Relaxed structures from a DFT study of one CH4 molecule in amorphous GeSe2

They can include metastable forms, forms that only their symmetry keeps from distorting, and reference structures, such as a clean host or a free molecule. Many lattices were held, and may come from another functional. Learned potentials proposed many of the starting structures, and made any amorphous part.

A cell of the film with one added CH4 (1 C, 34 Ge, 4 H and 68 Se atoms), relaxed in r2SCAN+rVV10:
107
Lattice="14.4688 0.1733 -0.3084 0.1747 14.6776 0.3222 -0.3135 0.3205 15.156" pbc="T T T"
Ge 10.368 3.61 0.104
Ge 1.679 3.208 0.432
Se 0.947 5.482 0.598
Se 4.333 7.508 0.608
Se 6.522 12.43 0.6
Se 11.77 8.989 0.657
Ge 2.648 9.161 0.668
Se 12.383 4.655 0.877
Ge 4.972 14.323 0.995
Ge 0.079 0.701 1.235
Ge 7.013 2.834 1.274
Se 8.39 9.89 1.59
Se 0.472 12.986 1.638
Se 10.519 13.018 1.603
Se 12.422 1.418 1.895
Se 9.287 2.744 2.017
Se 6.259 5.015 1.983
Se 5.837 1.085 2.306
Se 1.73 1.927 2.438
Ge 10.332 8.667 2.533
Se 1.587 9.457 2.768
Ge 5.817 11.913 2.786
Se 9.571 6.478 2.875
Se 3.897 13.236 2.93
Ge 11.729 5.49 2.991
Se 5.478 9.562 3.114
Ge 9.299 11.646 3.094
Se 13.475 7.07 3.255
Ge 11.796 14.149 3.264
Ge 6.321 4.541 4.315
Ge 3.414 9.576 4.26
Se 10.592 10.097 4.399
Se 7.535 12.543 4.359
Se 13.34 12.973 4.621
Se 11.681 3.906 4.769
Se 7.505 2.551 4.862
Se 10.267 14.867 4.933
Se 4.143 3.933 5.117
Se 2.817 11.502 5.509
Ge 13.473 7.52 5.6
Se 3.631 7.681 5.644
Se 7.213 6.368 5.682
Se 0.027 9.484 5.918
Ge 5.479 2.23 6.081
Ge 11.867 13.791 6.327
Se 4.877 14.683 6.281
Ge 10.768 5.273 6.506
Se 11.281 7.568 6.497
Ge 1.748 8.216 6.994
Se 8.472 5.164 7.202
Se 10.788 11.825 7.195
Se 0.532 6.197 7.349
Se 12.728 0.604 7.451
Ge 3.36 11.277 7.805
Se 5.737 11.483 7.944
Ge 10.618 1.809 8.025
Se 2.312 2.226 8.004
Se 6.174 2.722 8.283
Se 11.951 4.084 8.278
Ge 3.638 14.819 8.315
Se 1.97 13.13 8.377
Se 2.472 9.374 8.945
Se 3.941 5.768 9.034
Ge 4.069 3.391 9.128
Se 13.029 9.237 9.073
Ge 10.033 12.299 9.391
Se 8.343 13.962 9.714
Se 9.092 10.198 9.932
Ge 6.239 12.789 9.871
Se 10.016 6.916 10.265
Se 11.103 1.254 10.394
Se 4.734 14.521 10.415
Ge 11.301 4.951 10.538
H 0.508 14.75 10.476
Se 11.959 12.895 10.659
Ge 12.136 7.856 10.784
Ge 13.076 10.825 10.826
Se 7.937 3.552 10.94
H 0.307 1.656 10.976
C 0.485 0.586 11.106
Se 13.331 5.882 11.338
Ge 3.928 5.48 11.413
H 1.507 0.424 11.455
Se 3.883 3.107 11.476
Ge 10.167 3.014 11.581
Se 0.817 11.399 11.569
Se 5.993 11.591 11.906
Ge 8.199 10.807 12.051
H -0.038 14.862 12.166
Se 2.24 6.855 12.324
Se 12.087 9.468 12.518
Se 5.78 6.341 12.675
Ge 7.338 4.586 12.989
Se 8.189 8.837 13.369
Se 9.562 12.186 13.487
Se 10.645 2.197 13.748
Ge 0.746 11.248 13.918
Se 3.33 0.617 14.057
Se 6.629 2.655 14.123
Se 9.103 5.739 14.083
Se -0.123 2.172 14.323
Se 13.532 12.924 14.484
Se 3.496 3.974 14.649
Ge 2.679 6.213 14.613
Se 0.364 8.967 14.588
Ge 9.538 10.205 14.742
Se 2.923 11.544 14.773

A cell of the film with one added CH4 (1 C, 34 Ge, 4 H and 68 Se atoms), relaxed in r2SCAN+rVV10:
107
Lattice="14.4688 0.1733 -0.3084 0.1747 14.6776 0.3222 -0.3135 0.3205 15.156" pbc="T T T"
Ge 10.01 3.673 0.083
Ge 1.267 3.269 0.307
Se 0.507 5.544 0.38
Se 3.955 7.538 0.496
Se 6.232 12.489 0.543
Se 11.429 8.897 0.578
Ge 2.291 9.205 0.564
Ge 14.173 0.921 0.85
Se 12.058 4.643 0.858
Ge 4.69 14.389 0.944
Ge 6.651 2.983 1.305
Se 8.061 9.837 1.531
Se 10.182 13.003 1.541
Se 0.172 13.043 1.609
Se 12.024 1.421 1.797
Se 8.931 2.836 2.013
Se 5.861 5.126 2.065
Se 5.506 1.169 2.273
Se 1.294 2.054 2.355
Ge 10.012 8.62 2.478
Se 1.21 9.472 2.659
Ge 5.496 11.942 2.708
Se 9.253 6.437 2.872
Se 3.599 13.294 2.869
Ge 11.417 5.46 2.979
Se 5.096 9.595 2.995
Ge 8.977 11.608 3.021
Se 13.157 7.045 3.213
Ge 11.451 14.15 3.202
Ge 3.034 9.614 4.151
Se 10.303 10.08 4.316
Se 7.221 12.499 4.302
Ge 5.996 4.615 4.385
Se 13.067 13.048 4.537
Se 7.188 2.605 4.848
Se 11.385 3.883 4.763
Se 9.939 14.845 4.901
Se 3.839 3.996 5.23
Se 2.403 11.531 5.395
Se 14.144 9.661 5.53
Ge 13.141 7.516 5.55
Se 3.29 7.731 5.551
Se 6.937 6.414 5.743
Ge 5.182 2.241 6.087
Se 4.527 14.719 6.191
Ge 11.594 13.813 6.265
Ge 10.473 5.255 6.497
Se 10.957 7.554 6.46
Ge 1.405 8.233 6.913
Se 10.692 11.746 7.09
Se 8.187 5.157 7.226
Se 0.216 6.206 7.29
Se 12.408 0.614 7.437
Ge 2.957 11.292 7.687
Se 5.333 11.458 7.745
Ge 10.3 1.817 8.018
Se 2.003 2.227 8.016
Ge 3.299 14.811 8.233
Se 5.894 2.629 8.305
Se 11.654 4.076 8.27
Se 1.591 13.162 8.267
Se 3.687 5.743 8.945
Se 2.104 9.399 8.863
Se 12.746 9.268 9.033
Ge 3.797 3.37 9.11
Ge 9.695 12.235 9.18
Se 7.969 13.88 9.183
Ge 5.912 12.723 9.669
Se 8.807 10.135 9.801
Se 9.731 6.935 10.225
Se 4.41 14.42 10.307
Se 10.729 1.277 10.402
Ge 11.011 4.973 10.522
Se 11.483 12.914 10.592
Ge 11.849 7.883 10.735
Ge 12.703 10.893 10.758
Se 7.622 3.747 10.919
Ge 3.644 5.518 11.329
Se 13.045 5.911 11.298
Se 3.604 3.147 11.462
Se 0.404 11.583 11.509
Ge 9.819 3.073 11.559
Se 5.726 11.491 11.693
Ge 7.944 10.766 11.928
H 6.686 0.959 11.952
H 8.303 14.615 12.116
Se 1.924 6.892 12.181
Se 11.75 9.508 12.452
Se 5.444 6.481 12.584
C 7.417 14.811 12.723
H 6.78 13.925 12.753
Ge 7.026 4.764 12.978
Se 7.843 8.813 13.265
H 7.546 0.395 13.415
Se 9.275 12.113 13.438
Se 10.247 2.247 13.733
Se 13.996 2.324 13.9
Ge 0.389 11.322 13.852
Se 3.06 0.681 13.998
Se 6.24 2.885 14.146
Se 8.819 5.856 14.087
Ge 2.291 6.264 14.484
Se 0.027 9.022 14.453
Se 13.165 12.929 14.512
Se 3.115 4.03 14.601
Ge 9.201 10.13 14.677
Se 2.571 11.605 14.704

A cell of the film with one added CH4 (1 C, 34 Ge, 4 H and 68 Se atoms), relaxed in r2SCAN+rVV10:
107
Lattice="14.2692 0.4928 0.2556 0.4714 14.204 0.0246 0.2429 0.0458 15.202" pbc="T T T"
Se 12.28 1.965 0.237
Ge 5.176 4.404 0.281
Se 2.978 5.24 0.424
Se 10.658 5.377 0.411
Se 6.769 6.131 0.413
Se 5.468 10.12 0.792
Ge 3.202 9.051 0.877
Se 1.737 11.284 0.882
Se 9.355 11.545 0.91
Ge 3.526 13.114 0.936
Se 1.569 0.775 1.464
Se 12.187 9.251 1.679
Ge 10.584 13.453 1.681
Ge 7.946 2.524 1.828
Se 5.547 2.968 2.263
Se 8.85 7.96 2.26
Ge 10.094 9.96 2.492
Se 0.524 6.478 2.638
Se 8.223 0.374 2.715
Ge 4.964 10.671 2.983
Se 12.567 13.327 3.034
Se 8.799 4.283 3.194
Se 4.359 12.961 3.19
Se 3.239 9.119 3.405
Se 5.322 6.809 3.538
Ge 13.088 8.403 3.698
Ge 6.512 4.7 3.883
Ge 7.258 8.174 3.995
Se 3.082 4.538 4.29
Se 6.803 10.436 4.49
Ge 0.939 5.375 4.713
Se 10.003 10.89 4.664
Ge 12.213 11.667 4.73
Se 14.092 10.25 4.778
Se 11.057 1.435 5.088
Se 11.404 7.45 5.082
Se 0.93 13.661 5.319
Se 13.51 4.303 5.501
Se 6.224 3.45 5.891
Se 8.189 7.187 5.982
Ge 3.927 3.905 6.446
Se 4.296 12.002 6.359
Se 10.249 3.169 6.486
Se 0.679 6.857 6.55
Ge 12.811 6.298 6.624
Se 4.527 8.193 6.583
Ge 13.091 14.548 6.606
Se 2.4 2.135 6.74
Se 12.111 12.407 6.987
Ge 2.095 12.491 7.052
Se 5.504 0.644 7.518
Ge 6.729 8.289 7.476
Se 1.458 10.274 7.613
Ge 3.846 10.116 7.763
Se 7.324 10.563 7.931
Se 9.467 14.065 8.245
Se 4.005 5.317 8.358
Ge 10.298 1.846 8.458
Ge 3.403 1.004 8.551
Se 11.531 6.081 8.601
Se 12.609 1.33 8.719
Ge 12.71 9.985 8.77
Se 0.464 3.822 8.997
Se 2.23 13.607 9.156
Ge 7.07 0.702 9.292
Se 6.881 7.451 9.687
Se 10.424 9.895 9.715
Ge 2.624 4.172 9.942
Se 7.342 2.944 10.066
Ge 6.577 9.81 10.075
Se 4.248 10.339 10.089
Ge 13.26 5.877 10.263
Se 13.404 11.826 10.328
Se 9.673 2.987 10.428
Se 14.108 8.125 10.518
Se 3.668 2.139 10.614
Se 6.391 13.284 10.595
Ge 11.336 11.333 11.283
Se 2.712 5.593 11.827
Se 10.123 13.265 12.025
Se 12.336 4.646 12.05
H 4.708 8.156 12.118
Se 7.677 10.198 12.152
Se 8.834 5.763 12.305
Ge 7.869 12.58 12.319
Se 1.682 9.494 12.482
H 5.651 6.747 12.673
Se 10.121 7.733 12.774
Ge 13.814 9.015 12.767
C 5.163 7.673 12.986
Se 0.987 13.468 12.979
Se 4.359 11.389 13.106
Se 0.883 2.924 13.417
H 5.897 8.334 13.447
Se 11.858 10.189 13.383
Se 5.175 2.991 13.643
Ge 2.976 3.993 13.607
Ge 11.852 6.343 13.651
H 4.378 7.443 13.712
Ge 2.092 11.487 13.707
Ge 4.764 13.737 13.747
Se 13.925 7.26 14.34
Se 7.177 13.429 14.38
Ge 8.805 5.022 14.552
Ge 0.56 0.914 14.697
Se 8.479 2.661 14.677
Se 11.718 14.348 14.845

A cell of the film with one added CH4 (1 C, 34 Ge, 4 H and 68 Se atoms), relaxed in r2SCAN+rVV10:
107
Lattice="14.2692 0.4928 0.2556 0.4714 14.204 0.0246 0.2429 0.0458 15.202" pbc="T T T"
Ge 5.111 4.37 0.304
Se 6.653 6.144 0.295
Se 2.901 5.174 0.433
Se 10.576 5.34 0.398
Ge 3.302 9.042 0.845
Se 5.532 10.178 0.785
Se 1.754 11.215 0.87
Se 9.335 11.533 0.932
Ge 3.491 13.093 0.895
H 13.715 4.162 1.072
Se 1.455 0.699 1.379
Se 12.222 9.242 1.71
Ge 10.555 13.459 1.665
Ge 7.924 2.538 1.835
C 13.614 4.058 2.157
Se 8.856 7.977 2.249
Se 5.538 2.999 2.314
H 0.341 3.611 2.346
H 13.147 3.104 2.407
H 13.003 4.874 2.546
Ge 10.121 9.959 2.499
Se 8.197 0.379 2.703
Se 0.692 6.692 2.775
Ge 5 10.729 2.969
Se 12.551 13.377 3.002
Se 8.801 4.309 3.166
Se 4.338 13.007 3.153
Se 3.296 9.149 3.38
Se 5.332 6.862 3.53
Ge 13.153 8.515 3.763
Ge 6.528 4.75 3.901
Ge 7.268 8.225 3.976
Se 3.103 4.591 4.332
Se 6.829 10.488 4.489
Se 10.034 10.904 4.668
Ge 12.219 11.749 4.733
Ge 1 5.497 4.813
Se 14.144 10.398 4.763
Se 11.093 1.493 5.095
Se 11.481 7.538 5.146
Se 0.949 13.707 5.349
Se 13.585 4.405 5.595
Se 6.263 3.499 5.918
Se 8.211 7.223 5.949
Se 4.306 12.015 6.374
Se 10.271 3.21 6.503
Ge 3.966 3.941 6.473
Se 4.531 8.211 6.542
Ge 13.108 14.593 6.627
Se 2.442 2.169 6.746
Ge 12.858 6.378 6.71
Se 0.719 6.946 6.676
Se 12.111 12.46 6.998
Ge 2.116 12.53 7.081
Se 5.536 0.651 7.508
Ge 6.73 8.285 7.451
Se 1.456 10.32 7.63
Ge 3.842 10.114 7.753
Se 7.316 10.55 7.955
Se 9.483 14.073 8.231
Se 4.027 5.377 8.366
Ge 3.445 1.03 8.55
Ge 10.29 1.865 8.464
Se 12.608 1.37 8.742
Se 11.551 6.064 8.651
Ge 12.724 9.957 8.787
Se 0.529 3.807 9.071
Se 2.271 13.645 9.182
Ge 7.077 0.658 9.304
Se 6.896 7.402 9.644
Se 10.436 9.819 9.711
Ge 2.703 4.21 9.976
Ge 6.552 9.745 10.073
Se 4.221 10.251 10.087
Se 7.315 2.87 10.171
Ge 13.281 5.844 10.303
Se 13.39 11.797 10.35
Se 9.661 2.974 10.447
Se 6.379 13.195 10.539
Se 3.786 2.176 10.594
Se 14.128 8.087 10.554
Ge 11.321 11.266 11.285
Se 2.859 5.586 11.899
Se 10.066 13.181 11.973
Se 12.3 4.596 12.052
Se 7.598 10.097 12.181
Se 8.8 5.75 12.272
Ge 7.819 12.487 12.296
Se 1.683 9.397 12.521
Se 10.104 7.704 12.762
Ge 13.802 8.949 12.803
Se 0.92 13.34 12.917
Se 4.345 11.325 13.094
Se 0.886 2.831 13.275
Se 11.847 10.139 13.397
Ge 2.948 3.91 13.623
Se 5.117 2.86 13.746
Ge 11.808 6.291 13.651
Ge 2.08 11.416 13.695
Ge 4.735 13.685 13.703
Se 7.151 13.411 14.332
Se 13.888 7.177 14.359
Ge 8.729 5.011 14.518
Ge 0.49 0.838 14.58
Se 8.42 2.648 14.68
Se 11.64 14.225 14.761
Se 12.421 1.937 15.183

A cell of the film with one added CH4 (1 C, 34 Ge, 4 H and 68 Se atoms), relaxed in r2SCAN+rVV10:
107
Lattice="14.2692 0.4928 0.2556 0.4714 14.204 0.0246 0.2429 0.0458 15.202" pbc="T T T"
Ge 5.173 4.415 0.277
Se 6.72 6.174 0.272
Se 12.287 1.91 0.438
Se 10.645 5.386 0.378
Se 3.004 5.313 0.452
Se 5.492 10.175 0.825
Ge 3.237 9.082 0.873
Se 1.742 11.294 0.943
Se 9.329 11.526 0.924
Ge 3.545 13.12 0.998
Se 1.632 0.818 1.532
Se 12.18 9.235 1.666
Ge 10.583 13.421 1.662
Ge 7.97 2.545 1.79
Se 5.574 2.989 2.261
Se 8.84 7.96 2.254
Ge 10.094 9.946 2.504
Se 0.526 6.43 2.614
Se 8.26 0.401 2.708
Se 12.616 13.184 2.929
Ge 4.979 10.671 3.028
Se 8.808 4.36 3.085
Se 4.365 12.953 3.258
Se 3.254 9.109 3.405
Se 5.336 6.816 3.525
Ge 13.078 8.345 3.667
Ge 6.537 4.719 3.864
Ge 7.269 8.169 4.005
Se 3.112 4.536 4.324
Se 6.812 10.419 4.535
Ge 0.954 5.355 4.702
Se 10.013 10.871 4.68
Ge 12.23 11.623 4.712
Se 11.21 1.361 4.751
Se 14.065 10.156 4.817
Se 11.387 7.35 5.01
Se 1.052 13.652 5.232
Se 13.547 4.264 5.499
Se 6.268 3.485 5.891
Se 8.194 7.17 5.987
Se 10.134 3.02 6.08
Ge 13.167 14.591 6.403
Ge 3.967 3.907 6.486
Se 0.666 6.847 6.525
Se 4.405 12.05 6.514
Ge 12.808 6.263 6.585
Se 4.506 8.181 6.593
Se 2.445 2.134 6.776
Se 12.204 12.469 6.925
Ge 2.147 12.526 7.041
Ge 6.712 8.243 7.48
Se 1.468 10.311 7.567
Se 5.562 0.875 7.686
Ge 3.843 10.103 7.787
Se 7.31 10.508 7.986
Ge 10.223 1.875 8.139
Se 9.509 14.027 8.269
Se 12.578 1.497 8.439
Se 4.119 5.236 8.452
Se 11.535 6.088 8.575
Ge 3.39 1.051 8.651
Ge 12.692 10.002 8.775
Se 0.491 3.898 9.019
Se 2.203 13.631 9.155
Ge 7.143 0.619 9.432
Se 9.264 3.56 9.519
Se 6.896 7.365 9.678
Se 10.404 9.876 9.717
Ge 2.637 4.202 10.023
Ge 6.547 9.704 10.107
Se 4.216 10.204 10.126
Ge 13.26 5.936 10.261
Se 13.345 11.877 10.306
Se 14.104 8.184 10.518
Se 6.376 13.176 10.582
Se 3.47 2.107 10.764
Se 7.764 2.375 10.902
H 11.317 1.824 11.179
H 13.107 1.86 11.279
Ge 11.303 11.32 11.286
H 12.703 14.545 11.605
C 12.194 1.425 11.695
Se 2.78 5.643 11.9
Se 12.301 4.727 12.028
Se 10.039 13.191 12.079
Se 7.57 10.07 12.228
Se 8.843 5.809 12.26
Ge 7.804 12.455 12.351
Se 1.654 9.563 12.488
H 12.128 1.694 12.751
Se 10.105 7.786 12.789
Ge 13.805 9.049 12.785
Se 1.06 13.536 13.055
Se 4.342 11.373 13.152
Se 11.844 10.213 13.394
Se 0.805 2.995 13.55
Ge 11.847 6.397 13.643
Se 5.086 2.934 13.71
Ge 2.928 4.026 13.675
Ge 2.085 11.517 13.772
Ge 4.743 13.722 13.786
Se 13.928 7.289 14.343
Se 7.161 13.42 14.375
Ge 8.8 5.042 14.496
Se 8.468 2.676 14.633
Ge 0.569 0.948 14.801
Se 11.725 14.36 14.858

A cell of the film with one added CH4 (1 C, 34 Ge, 4 H and 68 Se atoms), relaxed in r2SCAN+rVV10:
107
Lattice="14.2692 0.4928 0.2556 0.4714 14.204 0.0246 0.2429 0.0458 15.202" pbc="T T T"
Se 12.289 1.984 0.248
Ge 5.196 4.455 0.258
Se 6.748 6.212 0.276
Se 3.026 5.349 0.433
Se 10.655 5.429 0.383
Ge 3.192 9.083 0.787
Se 5.445 10.175 0.759
Se 1.684 11.306 0.854
Se 9.376 11.533 0.903
Ge 3.497 13.111 0.959
Se 1.585 0.812 1.487
Ge 10.634 13.453 1.578
Ge 8.005 2.599 1.716
Se 12.228 9.21 1.66
Se 5.606 2.991 2.207
Se 8.836 7.961 2.184
Se 8.252 0.416 2.494
Ge 10.132 9.92 2.451
Se 0.533 6.452 2.648
Ge 4.931 10.629 2.972
Se 12.565 13.342 3.014
Se 8.834 4.309 3.159
Se 4.252 12.894 3.234
Se 3.225 9.04 3.321
Se 5.337 6.758 3.495
Ge 13.122 8.408 3.706
Ge 6.543 4.674 3.873
Ge 7.257 8.143 3.933
Se 3.086 4.478 4.317
Se 6.787 10.387 4.46
Se 10.062 10.77 4.648
Ge 0.95 5.348 4.721
Se 14.135 10.284 4.735
Ge 12.225 11.663 4.701
H 8.432 12.986 4.846
H 6.771 13.638 4.755
Se 11.033 1.411 5.118
Se 11.44 7.482 5.113
C 7.657 13.528 5.386
Se 0.936 13.629 5.37
Se 13.504 4.295 5.514
H 7.571 0.31 5.63
Se 6.23 3.41 5.878
Se 8.198 7.151 5.916
H 7.394 12.976 6.29
Se 10.196 3.127 6.522
Ge 3.935 3.853 6.478
Se 0.707 6.844 6.548
Se 4.513 8.155 6.537
Se 4.354 12.015 6.495
Ge 12.831 6.296 6.637
Ge 13.082 14.53 6.631
Se 2.382 2.11 6.81
Se 12.062 12.392 6.964
Ge 2.12 12.481 7.117
Ge 6.722 8.219 7.422
Se 1.467 10.255 7.617
Se 5.46 0.802 7.685
Ge 3.848 10.054 7.766
Se 7.323 10.48 7.931
Se 4.103 5.241 8.4
Se 9.494 14.035 8.417
Ge 10.295 1.837 8.521
Se 11.544 6.079 8.611
Ge 3.339 1.034 8.688
Se 12.615 1.336 8.732
Ge 12.689 10.032 8.744
Se 0.503 3.886 9.028
Se 2.209 13.574 9.237
Ge 7.073 0.665 9.426
Se 6.939 7.336 9.615
Se 10.408 9.909 9.717
Ge 2.652 4.226 10.009
Ge 6.586 9.674 10.063
Se 4.25 10.142 10.096
Se 7.372 2.889 10.247
Ge 13.272 5.92 10.275
Se 13.366 11.879 10.304
Se 9.712 2.988 10.503
Se 14.111 8.167 10.509
Se 6.363 13.17 10.592
Se 3.532 2.147 10.764
Ge 11.323 11.34 11.287
Se 2.822 5.688 11.865
Se 12.35 4.684 12.058
Se 10.047 13.183 12.132
Se 8.884 5.881 12.234
Se 7.591 10.052 12.191
Ge 7.798 12.447 12.344
Se 1.678 9.574 12.429
Se 10.197 7.825 12.763
Ge 13.84 9.045 12.759
Se 1.061 13.587 12.961
Se 4.33 11.432 13.09
Se 11.9 10.231 13.392
Se 0.856 3.044 13.502
Ge 2.975 4.072 13.645
Ge 11.89 6.395 13.647
Se 5.139 3.002 13.665
Ge 2.069 11.55 13.687
Ge 4.748 13.758 13.776
Se 13.981 7.283 14.322
Se 7.156 13.395 14.377
Ge 8.822 5.112 14.464
Se 8.502 2.752 14.567
Ge 0.582 0.986 14.72
Se 11.794 14.359 14.758

A cell of the film with one added CH4 (1 C, 34 Ge, 4 H and 68 Se atoms), relaxed in r2SCAN+rVV10:
107
Lattice="14.2692 0.4928 0.2556 0.4714 14.204 0.0246 0.2429 0.0458 15.202" pbc="T T T"
Ge 5.261 4.195 0.257
Se 3.07 5.054 0.381
Se 10.746 5.156 0.387
Se 6.865 5.913 0.389
Ge 3.299 8.849 0.828
Se 5.558 9.949 0.761
Se 1.816 11.064 0.852
Se 9.431 11.341 0.871
Ge 3.609 12.894 0.915
Se 1.634 0.541 1.443
Se 12.268 9.034 1.637
Ge 10.659 13.247 1.65
Ge 8.02 2.308 1.818
Se 5.621 2.759 2.242
Se 8.93 7.753 2.199
Ge 10.176 9.751 2.443
Se 0.6 6.262 2.61
Se 8.777 14.363 2.731
Ge 5.047 10.467 2.957
Se 12.65 13.113 2.991
Se 8.879 4.062 3.181
Se 4.422 12.748 3.181
Se 3.333 8.896 3.36
Se 5.397 6.604 3.484
Ge 13.173 8.199 3.663
Ge 6.589 4.495 3.859
Ge 7.339 7.96 3.935
Se 3.154 4.335 4.275
Se 6.89 10.216 4.455
Se 10.089 10.676 4.619
Ge 1.008 5.171 4.693
Se 14.192 10.053 4.714
Ge 12.299 11.453 4.687
Se 11.162 1.21 5.058
Se 11.488 7.272 5.065
Se 1.032 13.421 5.296
Se 13.572 4.107 5.486
Se 6.296 3.248 5.87
Se 8.278 6.957 5.911
Ge 3.997 3.69 6.428
Se 4.4 11.761 6.363
Se 10.346 2.937 6.461
Se 0.755 6.656 6.527
Se 4.623 7.948 6.537
Ge 12.883 6.106 6.606
Ge 13.191 14.316 6.576
Se 2.475 1.912 6.709
Se 12.2 12.178 6.948
Ge 2.192 12.252 7.035
Ge 6.829 8.054 7.42
Se 5.578 0.452 7.481
Se 1.546 10.035 7.585
Ge 3.931 9.857 7.732
Se 7.411 10.328 7.893
Se 9.55 13.825 8.194
Se 4.069 5.091 8.347
Ge 10.387 1.601 8.424
Ge 3.476 0.781 8.525
Se 11.599 5.88 8.581
Se 12.698 1.089 8.693
Ge 12.791 9.755 8.735
Se 0.528 3.602 8.951
Se 2.32 13.369 9.137
Ge 7.154 0.457 9.248
Se 7.017 7.202 9.62
Se 10.504 9.669 9.678
Ge 2.68 3.94 9.916
Se 7.436 2.689 10.049
Ge 6.678 9.553 10.034
Se 4.34 10.042 10.055
Ge 13.336 5.657 10.233
Se 13.485 11.596 10.295
Se 9.768 2.726 10.405
Se 14.191 7.904 10.489
Se 6.463 13.035 10.532
Se 3.721 1.908 10.596
Ge 11.413 11.108 11.247
Se 2.728 5.362 11.8
Se 12.435 4.413 12.022
H 4.867 7.814 12.026
Se 10.194 13.039 11.979
Se 7.741 9.965 12.129
Se 8.936 5.497 12.275
Ge 7.94 12.347 12.262
Se 1.758 9.277 12.456
H 6.485 7.384 12.681
Se 10.206 7.483 12.724
Ge 13.889 8.793 12.738
C 5.416 7.439 12.893
Se 1.043 13.248 12.954
H 5.06 6.437 13.132
Se 4.426 11.191 13.062
Se 11.926 9.958 13.346
Se 0.959 2.703 13.403
Se 5.256 2.786 13.615
Ge 3.051 3.777 13.587
Ge 11.938 6.108 13.621
H 5.258 8.102 13.747
Ge 2.163 11.276 13.675
Ge 4.836 13.53 13.72
Se 14.004 7.039 14.311
Se 7.258 13.223 14.316
Ge 8.894 4.792 14.532
Ge 0.629 0.691 14.674
Se 8.553 2.435 14.667
Se 11.79 14.132 14.811
Se 12.593 1.796 15.401

A cell of the film with one added CH4 (1 C, 34 Ge, 4 H and 68 Se atoms), relaxed in r2SCAN+rVV10:
107
Lattice="14.2692 0.4928 0.2556 0.4714 14.204 0.0246 0.2429 0.0458 15.202" pbc="T T T"
Ge 5.131 4.431 0.441
Se 6.659 6.22 0.357
Se 2.958 5.349 0.531
Se 10.623 5.5 0.472
Se 5.386 10.126 0.741
Ge 3.105 9.102 0.857
Se 1.662 11.354 0.865
Ge 3.424 13.198 0.895
Se 9.321 11.69 0.991
Se 1.454 0.831 1.452
Se 12.161 9.325 1.682
Ge 10.563 13.569 1.784
Ge 7.981 2.683 2.131
Se 8.803 8.1 2.2
Se 5.558 3.102 2.481
Ge 10.083 10.063 2.519
Se 0.488 6.527 2.631
Ge 4.914 10.749 2.92
Se 8.278 0.503 2.953
Se 12.607 13.313 3.016
Se 4.342 13.05 3.114
Se 8.784 4.552 3.352
Se 3.17 9.232 3.382
Se 5.275 6.959 3.522
Ge 13.054 8.448 3.692
Ge 7.221 8.314 3.936
Ge 6.487 4.916 4.003
Se 3.09 4.675 4.342
Se 6.762 10.567 4.43
Ge 0.922 5.455 4.719
Se 10.017 10.941 4.718
Se 14.073 10.259 4.807
Ge 12.23 11.716 4.768
Se 11.186 1.444 4.936
Se 11.384 7.472 5.073
Se 1.03 13.731 5.277
Se 13.523 4.355 5.511
Se 8.179 7.294 5.892
Se 6.225 3.734 6.043
Se 10.232 3.156 6.279
Se 4.295 11.988 6.349
Ge 3.893 4.075 6.522
Se 4.493 8.212 6.521
Ge 13.186 14.634 6.528
Ge 12.805 6.346 6.626
Se 0.661 6.918 6.568
Se 2.412 2.261 6.766
Se 12.245 12.491 7.006
Ge 2.12 12.551 7.046
Se 5.462 0.642 7.391
Ge 6.696 8.316 7.415
Se 1.408 10.356 7.61
Ge 3.786 10.109 7.732
Se 7.293 10.58 7.906
Ge 10.351 1.935 8.291
Se 9.584 14.085 8.274
Se 3.934 5.481 8.445
Ge 3.428 1.078 8.538
Se 12.665 1.48 8.612
Se 11.537 6.095 8.598
Ge 12.685 9.96 8.803
Ge 7.099 0.768 9.093
Se 0.503 3.85 9.111
Se 2.259 13.675 9.141
Se 7.369 3.158 9.299
Se 6.894 7.434 9.606
Se 10.384 9.836 9.705
Se 9.594 3.333 10.031
Ge 2.673 4.241 10.046
Ge 6.532 9.776 10.021
Se 4.205 10.275 10.054
Ge 13.238 5.888 10.292
Se 13.324 11.827 10.354
Se 14.091 8.129 10.55
Se 6.424 13.342 10.473
Se 3.735 2.184 10.612
Ge 11.267 11.266 11.295
H 8.291 1.305 11.526
H 6.567 1.732 11.803
Se 12.249 4.636 12.042
Se 2.913 5.625 11.965
Se 7.531 10.151 12.135
Se 10.064 13.147 12.111
C 7.575 1.76 12.212
Ge 7.769 12.532 12.278
H 7.863 2.803 12.354
Se 8.771 5.682 12.371
Se 1.599 9.543 12.502
Se 10.04 7.684 12.75
Ge 13.762 9.006 12.796
Se 4.222 11.452 13.047
Se 0.876 13.552 12.963
H 7.586 1.219 13.154
Se 0.833 3.026 13.433
Se 11.773 10.121 13.388
Ge 11.794 6.341 13.651
Ge 1.976 11.565 13.689
Ge 4.706 13.763 13.722
Ge 2.934 4.029 13.764
Se 5.016 2.849 13.97
Se 13.887 7.226 14.33
Se 7.052 13.236 14.401
Ge 0.453 0.999 14.68
Ge 8.761 5.076 14.667
Se 11.652 14.4 14.908
Se 8.537 2.73 15.023
Se 12.423 2.117 15.395
